Relaxed structures from a DFT study of Sb on As's site at the As core of the Lomer edge dislocation in GaAs (F-43m)

They can include metastable forms and reference structures, such as a clean host or a free molecule. Learned potentials proposed many of the starting structures, and made any amorphous part.

The defect in the dipole's cell (As279Ga280Sb, charge -2), relaxed in r2SCAN:
560
Lattice="19.9079 -20.1493 -2.0116 19.9108 20.1493 1.9971 0 0 16.0337" pbc="T T T"
Ga 19.947 -18 -0.009
As 22.043 -16.565 -0.01
As 18.086 -16.489 -0.006
Ga 24.433 -12.291 -0.011
Ga 20.45 -12.239 -0.007
Ga 16.547 -12.138 -0.007
Ga 12.63 -11.979 -0.005
As 26.509 -10.901 -0.013
As 18.535 -10.75 -0.008
As 22.461 -10.808 -0.008
As 10.614 -10.672 -0.004
As 14.637 -10.676 -0.006
Ga 8.631 -6.673 -0.003
Ga 12.599 -6.672 -0.005
Ga 16.502 -6.56 -0.006
Ga 20.376 -6.472 -0.008
Ga 24.39 -6.47 -0.011
Ga 28.473 -6.413 -0.018
Ga 32.562 -6.404 -0.006
As 10.615 -5.361 -0.004
As 6.725 -5.222 -0.003
As 14.505 -5.223 -0.005
As 18.36 -5.036 -0.007
As 22.325 -5.026 -0.009
As 26.364 -4.985 -0.01
As 34.696 -5.007 -0.032
As 30.502 -4.903 -0.02
Ga 9.399 -1.237 -0.004
Ga 11.834 -1.238 -0.004
Ga 5.551 -0.821 -0.002
Ga 15.683 -0.821 -0.006
Ga 1.538 -0.737 -0.001
Ga 19.697 -0.738 -0.008
Ga 23.737 -0.697 -0.008
Ga 37.319 -0.7 -0.021
Ga 27.792 -0.629 -0.019
As 19.554 -19.4 1.995
Ga 18.305 -15.079 1.998
Ga 22.258 -15.142 1.994
As 20.339 -13.659 1.997
As 24.345 -13.743 1.994
As 16.478 -13.513 1.997
Ga 18.535 -9.356 1.997
Ga 22.465 -9.361 1.996
Ga 26.503 -9.412 1.992
Ga 10.614 -9.33 2
Ga 14.628 -9.33 1.998
As 8.604 -8.015 2.001
As 12.624 -8.014 1.999
As 16.58 -7.93 1.998
As 20.476 -7.898 1.996
As 24.473 -7.931 1.995
As 28.501 -7.901 1.993
Ga 10.616 -4.029 2
Ga 6.845 -3.861 2.001
Ga 14.39 -3.861 1.999
Ga 18.166 -3.622 1.998
Ga 22.132 -3.594 1.995
Ga 34.892 -3.595 1.99
Ga 26.208 -3.529 1.997
Ga 30.392 -3.442 1.994
As 8.793 -2.511 2
As 12.441 -2.513 2
As 5.121 -2.213 2.002
As 16.114 -2.213 1.999
As 20.051 -2.144 1.996
As 24.055 -2.118 1.998
As 37.002 -2.122 1.988
As 28.181 -2.023 1.993
Sb 32.773 -2.022 1.994
Ga 8.183 1.908 2.002
Ga 13.052 1.908 2
Ga 4.054 2.1 2.004
Ga 17.18 2.1 1.997
Ga 21.196 2.148 1.999
Ga 25.106 2.215 1.994
Ga 35.942 2.223 1.992
Ga 28.792 2.67 1.997
Ga 32.261 2.679 1.99
As 10.617 3.099 2.001
As 6.241 3.466 2.002
As 14.992 3.465 1.999
As 19.1 3.583 2
As 23.056 3.659 1.996
As 26.768 3.929 1.996
As 34.283 3.937 1.991
As 30.523 4.275 1.993
Ga 8.601 7.709 2
Ga 12.632 7.709 2
Ga 16.708 7.856 1.999
Ga 20.692 7.908 1.996
Ga 24.593 8.008 1.997
Ga 28.508 8.172 1.994
As 10.616 9.229 2
As 14.632 9.247 2
As 18.68 9.339 1.996
As 22.607 9.398 1.997
As 26.5 9.474 1.995
Ga 24.64 13.589 1.995
Ga 16.759 13.662 1.986
Ga 20.766 13.675 1.997
As 18.816 15.12 1.998
As 22.782 15.113 1.996
Ga 19.949 -18 4
As 22.044 -16.565 3.998
As 18.091 -16.485 4.006
Ga 24.434 -12.291 3.998
Ga 20.451 -12.238 4.001
Ga 16.547 -12.137 4.002
Ga 12.629 -11.978 4.004
As 26.509 -10.9 3.998
As 22.462 -10.807 4.001
As 10.613 -10.671 4.004
As 14.638 -10.676 4.003
As 18.535 -10.75 4.001
Ga 8.631 -6.673 4.005
Ga 12.599 -6.672 4.003
Ga 16.502 -6.56 4.002
Ga 20.377 -6.472 4.001
Ga 24.39 -6.47 4
Ga 28.473 -6.413 4.006
Ga 32.562 -6.404 3.991
As 10.615 -5.361 4.004
As 6.725 -5.222 4.005
As 14.505 -5.223 4.003
As 18.36 -5.036 4.002
As 22.326 -5.026 4
As 26.364 -4.985 4.004
As 34.696 -5.007 4.011
As 30.502 -4.903 4.007
Ga 9.4 -1.237 4.005
Ga 11.834 -1.238 4.005
Ga 5.551 -0.821 4.007
Ga 15.683 -0.821 4.003
Ga 1.539 -0.738 4.009
Ga 19.697 -0.738 4.001
Ga 23.737 -0.697 4.005
Ga 37.321 -0.7 3.997
Ga 27.791 -0.629 4.005
As 7.749 0.528 4.006
As 13.484 0.527 4.004
As 3.678 0.698 4.008
As 17.556 0.698 4.001
As 21.591 0.748 4.003
As 25.611 0.84 3.998
As 35.464 0.857 4.013
As 29.281 1.335 4.005
As 31.77 1.373 4.015
Ga 10.617 4.626 4.005
Ga 6.404 4.908 4.006
Ga 14.829 4.907 4.003
Ga 18.884 5.006 4.004
Ga 22.835 5.067 4
Ga 26.678 5.301 4
Ga 34.374 5.307 3.997
Ga 30.523 5.574 3.999
As 8.583 6.205 4.005
As 12.65 6.205 4.004
As 16.796 6.404 4.004
As 20.803 6.489 4
As 24.663 6.632 4.001
As 28.513 6.838 3.998
As 32.533 6.838 3.997
Ga 10.614 10.735 4.005
Ga 14.639 10.735 4.005
Ga 18.677 10.784 4.001
Ga 22.606 10.792 4.001
Ga 26.511 10.819 3.999
As 12.636 12.245 4.005
As 16.67 12.215 4.002
As 20.665 12.25 4.001
As 24.56 12.22 3.999
Ga 22.981 16.527 4
Ga 19.018 16.554 4.002
As 21.098 18.006 4.001
Ga 33.279 -0.552 4.104
As 19.553 -19.399 6.004
Ga 18.308 -15.075 6.009
Ga 22.259 -15.142 6.003
As 20.341 -13.657 6.006
As 24.346 -13.743 6.002
As 16.479 -13.511 6.007
Ga 18.536 -9.355 6.005
Ga 22.466 -9.362 6.005
Ga 26.502 -9.413 6.004
Ga 10.614 -9.329 6.008
Ga 14.628 -9.329 6.007
As 8.604 -8.014 6.009
As 12.624 -8.014 6.008
As 16.581 -7.93 6.007
As 20.477 -7.897 6.005
As 24.473 -7.931 6.005
As 28.502 -7.904 6.008
Ga 10.616 -4.029 6.009
Ga 6.843 -3.861 6.01
Ga 14.39 -3.861 6.008
Ga 18.167 -3.621 6.006
Ga 22.138 -3.593 6.004
Ga 26.231 -3.52 6.006
Ga 34.821 -3.515 6.001
Ga 30.516 -3.37 6.002
As 8.791 -2.512 6.009
As 12.44 -2.514 6.009
As 5.118 -2.213 6.011
As 16.114 -2.214 6.007
As 20.053 -2.143 6.005
As 24.064 -2.119 6.008
As 36.991 -2.118 6
As 28.215 -2.012 6.006
As 32.838 -2.007 6.037
Ga 8.184 1.908 6.01
Ga 13.051 1.908 6.008
Ga 4.055 2.1 6.013
Ga 17.179 2.1 6.006
Ga 21.194 2.148 6.008
Ga 25.105 2.216 6.004
Ga 35.951 2.231 6.013
Ga 28.788 2.673 6.009
Ga 32.252 2.703 6.014
As 10.616 3.099 6.009
As 6.242 3.466 6.011
As 14.992 3.465 6.007
As 19.098 3.583 6.008
As 23.054 3.658 6.004
As 26.764 3.931 6.005
As 34.286 3.941 6.005
As 30.51 4.288 6.011
Ga 8.601 7.709 6.01
Ga 12.632 7.709 6.009
Ga 16.708 7.856 6.009
Ga 20.691 7.909 6.004
Ga 24.593 8.009 6.005
Ga 28.508 8.172 6.002
As 10.616 9.229 6.009
As 14.632 9.247 6.011
As 18.68 9.34 6.006
As 22.606 9.398 6.005
As 26.5 9.474 6.003
Ga 24.64 13.589 6.003
Ga 16.759 13.662 6.019
Ga 20.766 13.675 6.006
As 18.816 15.12 6.007
As 22.781 15.114 6.004
Ga 19.949 -17.998 8.008
As 22.045 -16.564 8.006
As 18.09 -16.485 8.01
Ga 24.434 -12.291 8.007
Ga 20.452 -12.237 8.01
Ga 16.549 -12.134 8.01
Ga 12.63 -11.974 8.012
As 26.509 -10.901 8.007
As 22.463 -10.806 8.01
As 10.612 -10.669 8.013
As 14.638 -10.673 8.011
As 18.536 -10.748 8.01
Ga 8.631 -6.673 8.014
Ga 12.599 -6.672 8.012
Ga 16.503 -6.56 8.011
Ga 20.379 -6.472 8.009
Ga 24.395 -6.467 8.008
Ga 28.488 -6.398 8.008
Ga 32.563 -6.399 8.006
As 10.614 -5.362 8.013
As 6.725 -5.222 8.014
As 14.506 -5.223 8.012
As 18.361 -5.036 8.01
As 22.329 -5.026 8.008
As 26.372 -4.982 8.01
As 34.68 -4.982 8.002
As 30.527 -4.881 8.006
Ga 9.399 -1.238 8.013
Ga 11.834 -1.238 8.013
Ga 5.551 -0.821 8.015
Ga 15.682 -0.821 8.011
Ga 1.538 -0.737 8.017
Ga 19.696 -0.738 8.009
Ga 23.738 -0.696 8.012
Ga 37.317 -0.693 8.003
Ga 27.788 -0.626 8.007
Ga 33.258 -0.621 8.024
As 7.749 0.528 8.014
As 13.484 0.527 8.012
As 3.678 0.698 8.017
As 17.555 0.697 8.009
As 21.59 0.747 8.012
As 25.608 0.843 8.009
As 35.446 0.845 8.01
As 29.279 1.334 8.011
As 31.771 1.34 8.004
Ga 10.617 4.626 8.013
Ga 6.405 4.908 8.015
Ga 14.829 4.907 8.011
Ga 18.883 5.005 8.013
Ga 22.834 5.068 8.008
Ga 26.676 5.303 8.01
Ga 34.374 5.311 8.008
Ga 30.518 5.583 8.014
As 8.584 6.204 8.014
As 12.649 6.205 8.013
As 16.796 6.404 8.013
As 20.801 6.49 8.008
As 24.661 6.633 8.009
As 28.508 6.844 8.01
As 32.533 6.84 8.007
Ga 10.617 10.736 8.014
Ga 14.635 10.738 8.014
Ga 18.68 10.779 8.014
Ga 22.606 10.792 8.009
Ga 26.511 10.82 8.006
As 16.673 12.206 8.02
As 20.665 12.249 8.01
As 24.559 12.22 8.007
As 12.633 12.253 8.012
Ga 22.976 16.528 8.009
Ga 19.007 16.554 8.011
As 21.091 18.006 8.01
As 19.553 -19.399 10.011
Ga 18.307 -15.075 10.012
Ga 22.258 -15.142 10.011
As 20.341 -13.657 10.014
As 24.346 -13.744 10.01
As 16.479 -13.511 10.012
Ga 18.536 -9.355 10.014
Ga 22.467 -9.36 10.014
Ga 26.506 -9.409 10.01
Ga 10.614 -9.329 10.018
Ga 14.628 -9.329 10.016
As 8.604 -8.014 10.019
As 12.624 -8.014 10.017
As 16.581 -7.93 10.016
As 20.478 -7.897 10.014
As 24.475 -7.93 10.012
As 28.507 -7.897 10.01
Ga 10.615 -4.029 10.017
Ga 6.842 -3.861 10.018
Ga 14.39 -3.861 10.016
Ga 18.169 -3.621 10.015
Ga 22.141 -3.593 10.012
Ga 26.238 -3.52 10.013
Ga 34.814 -3.52 10.006
Ga 30.521 -3.376 10.01
As 8.791 -2.512 10.017
As 12.441 -2.514 10.017
As 5.117 -2.213 10.019
As 16.115 -2.214 10.015
As 20.055 -2.144 10.013
As 24.068 -2.119 10.015
As 36.985 -2.117 10.005
As 28.222 -2.012 10.01
As 32.827 -2.015 10.009
Ga 8.184 1.908 10.018
Ga 13.05 1.908 10.016
Ga 4.056 2.101 10.021
Ga 17.179 2.1 10.014
Ga 21.194 2.148 10.016
Ga 25.102 2.219 10.011
Ga 35.949 2.224 10.008
Ga 28.788 2.672 10.013
Ga 32.258 2.677 10.007
As 10.617 3.099 10.017
As 6.242 3.466 10.019
As 14.991 3.465 10.015
As 19.098 3.583 10.017
As 23.052 3.661 10.012
As 26.765 3.931 10.013
As 34.283 3.934 10.007
As 30.521 4.275 10.01
Ga 8.602 7.709 10.017
Ga 12.632 7.709 10.017
Ga 16.707 7.856 10.017
Ga 20.692 7.906 10.015
Ga 24.592 8.009 10.014
Ga 28.503 8.179 10.011
As 10.617 9.23 10.018
As 14.631 9.249 10.018
As 18.681 9.337 10.017
As 22.605 9.398 10.014
As 26.496 9.479 10.012
Ga 24.639 13.589 10.012
Ga 16.748 13.68 10.017
Ga 20.764 13.675 10.014
As 18.814 15.122 10.016
As 22.78 15.114 10.013
Ga 19.948 -18 12.015
As 22.043 -16.565 12.015
As 18.09 -16.484 12.015
Ga 24.433 -12.291 12.014
Ga 20.45 -12.238 12.018
Ga 16.547 -12.137 12.018
Ga 12.63 -11.978 12.02
As 26.509 -10.901 12.012
As 22.462 -10.807 12.017
As 10.613 -10.671 12.021
As 14.637 -10.675 12.02
As 18.535 -10.75 12.018
Ga 8.631 -6.672 12.023
Ga 12.599 -6.672 12.021
Ga 16.503 -6.56 12.02
Ga 20.379 -6.472 12.018
Ga 24.395 -6.467 12.015
Ga 28.488 -6.398 12.013
Ga 32.563 -6.399 12.013
As 10.615 -5.361 12.022
As 6.724 -5.222 12.023
As 14.506 -5.223 12.02
As 18.362 -5.036 12.019
As 22.329 -5.026 12.016
As 26.372 -4.982 12.018
As 34.68 -4.982 12.011
As 30.527 -4.881 12.014
Ga 9.399 -1.237 12.021
Ga 11.834 -1.238 12.021
Ga 5.55 -0.821 12.023
Ga 15.683 -0.821 12.02
Ga 1.537 -0.737 12.025
Ga 19.697 -0.738 12.017
Ga 23.738 -0.696 12.019
Ga 37.316 -0.693 12.007
Ga 27.788 -0.626 12.013
Ga 33.258 -0.622 11.995
As 7.749 0.528 12.022
As 13.484 0.527 12.02
As 3.677 0.698 12.024
As 17.556 0.698 12.017
As 21.591 0.748 12.02
As 25.608 0.843 12.014
As 35.446 0.845 12.007
As 29.279 1.334 12.016
As 31.771 1.339 12.01
Ga 10.617 4.626 12.021
Ga 6.404 4.908 12.023
Ga 14.829 4.907 12.02
Ga 18.883 5.006 12.02
Ga 22.835 5.066 12.017
Ga 26.676 5.303 12.016
Ga 34.374 5.311 12.007
Ga 30.518 5.584 12.007
As 8.584 6.205 12.022
As 12.649 6.204 12.021
As 16.795 6.404 12.021
As 20.803 6.487 12.018
As 24.661 6.633 12.017
As 28.508 6.844 12.012
As 32.533 6.841 12.012
Ga 10.618 10.738 12.022
Ga 14.636 10.738 12.022
Ga 18.675 10.786 12.018
Ga 22.606 10.792 12.018
Ga 26.51 10.821 12.018
As 16.667 12.217 12.019
As 20.664 12.25 12.018
As 24.559 12.221 12.017
As 12.636 12.251 12.021
Ga 22.975 16.527 12.017
Ga 19.003 16.556 12.019
As 21.089 18.006 12.018
As 19.552 -19.4 14.02
Ga 18.304 -15.079 14.023
Ga 22.258 -15.142 14.019
As 20.338 -13.659 14.022
As 24.345 -13.744 14.018
As 16.477 -13.513 14.022
Ga 18.535 -9.356 14.022
Ga 22.465 -9.362 14.021
Ga 26.502 -9.413 14.015
Ga 10.614 -9.33 14.026
Ga 14.628 -9.33 14.024
As 8.605 -8.015 14.027
As 12.624 -8.014 14.025
As 16.58 -7.93 14.024
As 20.476 -7.898 14.022
As 24.473 -7.932 14.019
As 28.502 -7.904 14.013
Ga 10.616 -4.028 14.026
Ga 6.843 -3.86 14.027
Ga 14.39 -3.861 14.025
Ga 18.168 -3.621 14.023
Ga 22.138 -3.593 14.02
Ga 26.231 -3.519 14.021
Ga 34.821 -3.515 14.013
Ga 30.516 -3.371 14.018
As 8.791 -2.511 14.026
As 12.441 -2.513 14.026
As 5.118 -2.213 14.027
As 16.115 -2.213 14.024
As 20.053 -2.143 14.021
As 24.064 -2.119 14.023
As 36.991 -2.118 14.009
As 28.215 -2.012 14.014
As 32.838 -2.007 13.982
Ga 8.183 1.908 14.026
Ga 13.051 1.908 14.024
Ga 4.054 2.1 14.028
Ga 17.18 2.1 14.022
Ga 21.195 2.148 14.023
Ga 25.106 2.215 14.02
Ga 35.95 2.23 14.004
Ga 28.787 2.673 14.018
Ga 32.252 2.703 14
As 10.616 3.099 14.026
As 6.241 3.465 14.027
As 14.992 3.465 14.024
As 19.099 3.583 14.025
As 23.055 3.658 14.021
As 26.764 3.931 14.02
As 34.285 3.941 14.01
As 30.51 4.288 14.01
Ga 8.602 7.709 14.026
Ga 12.632 7.709 14.025
Ga 16.707 7.856 14.025
Ga 20.692 7.907 14.02
Ga 24.594 8.008 14.022
Ga 28.508 8.172 14.02
As 10.617 9.23 14.025
As 14.631 9.248 14.026
As 18.681 9.337 14.019
As 22.607 9.397 14.022
As 26.5 9.474 14.021
Ga 24.638 13.59 14.021
Ga 16.748 13.68 14.023
Ga 20.764 13.675 14.022
As 18.814 15.122 14.023
As 22.779 15.114 14.021
Ga 33.278 -0.553 15.916
As 7.748 0.528 16.031
As 13.485 0.527 16.029
As 3.678 0.698 16.033
As 17.556 0.698 16.026
As 21.591 0.748 16.028
As 25.611 0.839 16.024
As 35.462 0.856 16.005
As 29.28 1.335 16.022
As 31.77 1.374 15.999
Ga 10.617 4.626 16.03
Ga 6.404 4.907 16.031
Ga 14.829 4.907 16.028
Ga 18.884 5.005 16.029
Ga 22.835 5.067 16.025
Ga 26.678 5.302 16.026
Ga 34.373 5.307 16.018
Ga 30.523 5.575 16.022
As 8.583 6.204 16.03
As 12.65 6.204 16.029
As 16.796 6.404 16.029
As 20.803 6.489 16.025
As 24.663 6.632 16.026
As 28.513 6.839 16.024
As 32.533 6.838 16.021
Ga 10.616 10.736 16.029
Ga 14.635 10.738 16.03
Ga 18.68 10.779 16.022
Ga 22.607 10.791 16.026
Ga 26.512 10.819 16.024
As 16.673 12.206 16.019
As 20.665 12.249 16.026
As 24.56 12.22 16.025
As 12.633 12.253 16.03
Ga 22.976 16.528 16.026
Ga 19.007 16.554 16.027
As 21.09 18.006 16.026
